Computed values

## gaseous MoO2(NH2)(iPr-amd), name: amido(N,N'-diisopropylacetamidinato)dioxomolybdenum
ωB97X-D3(BJ) results
zero-point energy correction: 7.582 eV

## gallium zinc oxide (amorphous, 2 Ga per 1 Zn), Ga atom (bonded to 4 O; 3.49 Å from the defect) at an O vacancy (charge +2; the missing O was bonded to 2 Ga and 1 Zn; nearest metals Ga at 1.9 Å, Ga at 2.2 Å, Zn at 2.5 Å, Ga at 3.4 Å and Ga at 3.5 Å)
DFT-r2SCAN results
remark: not checked against measurements; a learned potential made the glass; without the cell's charged background, about 0.2 eV higher per unit of positive charge; with the core hole its sign may differ
Ga 1s BE shift (initial state only) vs. mean Ga BE of the defect-free film: -0.18 eV
Ga 1s BE shift (initial state only, same atom, defective minus pristine): 0.18 eV

## reaction MoCl4(g) + 1/2 H2(g) + NH3(g) → MoN(s) + 4 HCl(g)
r2SCAN+rVV10//rev-vdW-DF2 results
remark: this method missed its lab check, putting depositions too far uphill
E_elec(products) − E_elec(reactants): 0.65 eV
reaction Gibbs energy at 200 °C with all gaseous species at partial pressures of 1 bar: -0.34 eV
reaction Gibbs energy at 300 °C with all gaseous species at partial pressures of 1 bar: -0.49 eV
reaction Gibbs energy at 400 °C with all gaseous species at partial pressures of 1 bar: -0.64 eV

## magnesium oxide, Na substituting for Mg complexed with Ti substituting for Mg, charge -1, spin 1, about C2v symmetry, nucleus: Na with 6 O at 2.21 to 2.23 Å, part of the defect, 2.96 Å from the atom with the most spin
DD-PBE0 on HSE06 geometries results
remark: the isotropic part lacks core polarization
²³Na isotropic hyperfine coupling constant: -0.01 MHz
anisotropic ²³Na hyperfine constant b (A∥ = a + 2b): 0.77 MHz

## gaseous SrO, name: strontium monoxide
G0W0@ωB97X-D3(BJ)//ωB97X-D3(BJ) results
E_B of occupied level 1 (numbered from the HOMO, degenerate levels grouped): 6.0 eV

## (0001) surface of fluorinated α-Al₂O₃, 10.2 F atoms/nm², ligand transfer F* + Al(CH3)3 → CH3* + AlF(CH3)2, which hands CH3 to a top Al atom (originally bonded to 2 O and 2 F; already with 2 CH3 in place of as many F), 1.37 nm² cell
r2SCAN+rVV10 results
remark: the starting surface has a lower form
ZPE correction to the activation energy from the adsorbed state: 0.02 eV
ΔZPE of the transition state relative to the separated reactants: 0.03 eV
ZPE correction to E_ads before reaction: 0.01 eV

## amorphous 1:3:6 indium-gallium-zinc oxide, In atom (bonded to 6 O at 2.11 to 2.37 Å), defect-free, quenched sample 6
LAK on r2SCAN geometries results
remark: such values missed their lab check, which had only other elements; a learned potential made the glass
C_Q(¹¹⁵In): 185 MHz

## monoclinic HfO2 (P21/c), vacancy of O next to interstitial H, on the O site with 3 Hf neighbours at a mean 2.08 Å, net spin 0 μB at charge +1 and 1 μB at charge 0
DFT-HSE06 results
remark: one charge is never the lowest (negative U); such values missed their lab check
E(q = +1, R_eq of q = 0) − E(q = +1, R_eq of q = +1): 0.96 eV
S_HR in charge state +1, from the geometry of charge state 0: 25
effective phonon energy at charge +1, +1/0 configuration coordinate: 32 meV
effective phonon energy at charge 0, +1/0 configuration coordinate: 29 meV

## missing N atom near the interface of a SiO₂ film on GaN(11̄00), 1.7 Å into the GaN from interface 1, at a site bonded to 4 Ga
DFT-r2SCAN results
remark: one site in one model; the defect moves or rebonds away from this site; includes a wider rearrangement of the stack; the same calculation in HSE06 missed its lab check
U_eff (q = 0): -0.95 eV

## fluorine-terminated germanium (110) with one Ge-F bond per top-layer atom, etch step (*Ge)GeF3 + HF(g) → *GeH + GeF4(g) (HF breaking the last Ge-Ge back bond; once the site has reacted with 2 F2), 1.36 nm² cell
HSE06-D3(BJ)//r2SCAN+rVV10 with a ωB97M-V cluster correction results
remark: r2SCAN+rVV10 missed its lab check on barriers; may include the relief of strain in an etched pit; other bonds change too
E_a,rev (from adsorbed products): 2.72 eV

## rutile GeO2 (P42/mnm), Zn on Ge's site, net spin 1 μB at charge -1 and 0 μB at charge -2
DD-r2SCAN results
remark: such barriers missed their lab check, and real ones can be far lower
ΔE_b for electron capture, q = -1 (classical, from potential energy curves along the configuration coordinate): 2.08 eV
classical thermal barrier for hole capture from the 1D configuration-coordinate model, starting charge state -2: 0.21 eV
Marcus activation energy for hole capture by the defect in charge state -2: 0.16 eV

## β-silicon nitride, Si-on-N antisite defect complexed with Ti substituting for Si, charge +2, spin 3/2, on the N site with 3 Si at a mean 1.74 Å, about Cs symmetry, nucleus: Si with 4 N at 1.73 to 1.75 Å, 4.14 Å from the atom with the most spin, mean of 2 alike
PBEsol on HSE06 geometries results
remark: the ground state is unsure
site spin magnetisation (Voronoi-cell integration): 0.009 electrons

## amorphous In-Ga oxide (In:Ga = 1:1), O atom (bonded to 3 In and 1 Ga; 3.14 Å from the defect) at an O vacancy (charge 0; the missing O was bonded to 3 In and 1 Ga; nearest metals In at 1.7 Å, In at 2.0 Å, In at 2.4 Å, Ga at 2.4 Å and Ga at 3.4 Å)
LAK on r2SCAN geometries results
remark: such values missed their lab check; a learned potential made the glass; the sign means little, as η is near 1
¹⁷O C_Q: -3.29 MHz

## Al(CH₃)₃* dissociation to Al(CH₃)₂* + CH₃* on Ir-precovered IrAl(110) (Al/Ir termination, 15.6 Ir adatoms nm⁻²), 1.02 nm² cell
harmonic transition-state theory on RPBE//rev-vdW-DF2 results
remark: an adsorbed state may be short-lived; no saddle, as the path falls straight to the products; may be too fast, as any rise to the separated fragments isn't counted; a reactant or product has no intact minimum
log10 k_b (s⁻¹ per site, unit coverages) at 300 °C: 8.0

## amorphous In-Zn oxide (In:Zn = 5:1), O atom (bonded to 2 In and 1 Zn; 3.68 Å from the defect) at two interstitial H from a split H2 (charge 0; as one H on metal and a hydroxyl; the metals nearest to either H are In at 1.8 Å, Zn at 2.3 Å, In at 2.6 Å, In at 2.8 Å and In at 3.2 Å)
DFT-r2SCAN results
remark: not checked against measurements; a learned potential made the glass; with the core hole its sign may differ
O 1s BE shift (initial state only) vs. mean O BE of the defect-free film: 0.03 eV
O 1s BE shift (initial state only, same atom, defective minus pristine): 0.06 eV

## interstitial H near the interface of Al2O3 on cation-terminated In0.5Ga0.5As(001), 0.1 Å into the amorphous Al2O3 from interface 1, the upper cation-terminated (001) face of In0.5Ga0.5As against Al2O3, bonded to 1 O at charge +1, bonded to 1 O at charge -1
HISS results
remark: one site in one model; one charge is only metastable; the H stays a proton, with its electrons on the stack's own atoms; the same calculation in HSE06 missed its lab check
Fermi level position above the In₀.₅Ga₀.₅As VBM where the stable charge state changes between +1 and 0: 1.44 eV
Fermi level position above the In₀.₅Ga₀.₅As VBM where the stable charge state changes between +1 and -1: 1.24 eV
Fermi level position above the In₀.₅Ga₀.₅As VBM where the stable charge state changes between 0 and -1: 1.04 eV